Computed values

compound  space group  case  method  remark  result  experiment
Te2SeO7(120) slab  #31  -  r2SCAN+rVV10  -  surface energy per unit area 0.44 J/m^2  -
sudburyite (palladium antimonide)  #194  -  linear response in r2SCAN  -  dimensionless e-ph coupling constant 0.54  -
LaRhP  #109  -  phonons alone in r2SCAN, at 300 K  -  electron MFP at room temperature (r²SCAN, incl. SOC correction if any) 3.1 nm; intrinsic (phonon-limited) resistivity ρ at room temperature 71.68 uOhm cm  -
Ba4In2Te2Se5  #127  -  r2SCAN+rVV10  -  theoretical energy gap 2.18 eV  -
BiCuTe2  #62  -  HSE06, with r2SCAN's spin-orbit correction  -  theoretical absorber energy bandgap (E_g) in the photodiode 0.49 eV  -
Ca4CdSe5  #160  -  hybrid DFT (HSE06)  -  phonon thermal conductivity along a at room temperature from the BTE with HSE06 force constants 4.23 W/m·K; κ_L along b at room temperature (BTE, HSE06) 4.23 W/m·K; lattice thermal conductivity along the c axis at room temperature (BTE, HSE06) 2.23 W/m·K; Λ at κ_cum/κ_L = 0.5 (HSE06 phonon BTE, 300 K) 21.9 nm; isotopically pure mean κ_L at room temperature (HSE06, BTE) 3.63 W/m·K; 4ph share of the total scattering rate of heat-carrying phonons at room temperature (HSE06 phonon BTE) 14.6 %  -
Zn2WO4(SeO3)  #4  -  hybrid DFT (HSE06)  -  magnetic moment per atom 0.00 Bohr magnetons per atom  -
Zr2PbSi3  #59  -  the Boltzmann equation for a metal (r2SCAN, scaled by Ziman's formula, with PBEsol's spin-orbit correction)  -  Ziman resistivity ρ_e-ph at T = 77 K (r²SCAN plus SOC correction, if any) 6.24 uOhm cm  -
Ca3Al2O6 (tricalcium aluminate)  #148  -  DFT (r2SCAN)  -  ρ 2.99 g/cm³; decomposition energy ΔE_d (compound minus competing phases) 48 meV atom⁻¹; atomisation energy per atom 6.01 eV/atom  Ca3Al2O6 (cubic, Pa-3): density = 3.06 g/cm³
Na2GeS3  #14  -  hybrid DFT (HSE06)  -  theoretical energy gap 3.68 eV  -
RaGe7N10  #7  -  DFT (r2SCAN)  -  cell volume per atom 13.9 Å³ per atom  -
Hf2Ti2C3  #12  -  r2SCAN+rVV10  -  magnetic moment per atom 0.00 Bohr magnetons per atom  -
Ca2MnO4 (dicalcium manganate)  #139  (100) slab  DFT (r2SCAN)  -  surface energy per unit area 1.25 J/m^2  -
CuNbO3  #12  gap: HSE06, wavelength: 589, thickness: 500  r2SCAN with independent particles and HSE06's gap, where absorption reaches 1 per μm  by direct transitions alone, 0.06 eV above the indirect gap  photon energy at which the absorption coefficient reaches 1 μm⁻¹ 2.43 eV  -
Hf4ON  #14  -  DFT (r2SCAN)  -  G 117 GPa; E-modulus 290 GPa  -
Y2Fe12Co5(10-10) slab  #166  -  DFT (r2SCAN)  -  surface energy per unit area 2.18 J/m^2  -
Ba2PrGaSe5  #36  -  hybrid DFT (HSE06)  without spin-orbit coupling  HSE06 hole DOS mass 0.97 m_0; electron density-of-states effective mass (HSE06) 0.32 m_0; HSE06 hole complexity factor 1.7; smallest principal hole effective mass (HSE06) 0.30 m_0; maximum effective mass of holes over all directions with the HSE06 hybrid functional 2.14 m_0; HSE06 minimum direct VB1–VB2 splitting near the VBM 0.05 eV  -
Ti2Ge3Si  Amm2  -  DFT (r2SCAN)  -  magnetic moment per atom 0.00 Bohr magnetons per atom  -
In3AsS3  #160  -  r2SCAN+rVV10  -  magnetic moment per atom 0.00 Bohr magnetons per atom  -
Zr4N5  #12  -  DFT (r2SCAN)  -  E_form -1.84 eV/atom  -
Ba12Ir2Au5  C2/m  -  DFT (r2SCAN)  -  magnetic moment per atom 0.00 Bohr magnetons per atom  -
LiScSi2O6  #15  -  hybrid DFT (HSE06)  without LO-TO splitting  highest optical phonon frequency at Γ 1094 1/cm  -
ZnTe (zinc telluride)  #186  -  DFT (r2SCAN)  -  ρ 5.61 g/cm³; decomposition energy ΔE_d (compound minus competing phases) -401 meV atom⁻¹; atomisation energy per atom 2.43 eV/atom  ZnTe (F-43m): density = 5.51 g/cm³ (300 K), cohesive energy = 109 kcal/mol, or 2.36 eV per atom
ordered Mg0.5Zn0.5S  #33  -  DD-r2SCANH with spin-orbit coupling  -  offset of the lowest direct gap above the band gap computed with DD-r²SCANH 0.00 eV  -